Calculated properties

With B3LYP, we obtain for gamma-CuBr [F-43m] a calculated lowest direct band-gap energy E_dir of 2.551 eV. Experiment gives it a band gap of 2.94 eV (cubic, 300 K, direct).

With LDA, we obtain for hexagonal GaN a calculated lowest direct band-gap energy E_dir of 2.113 eV. Measurements on it find a band gap of 3.4 eV (2H).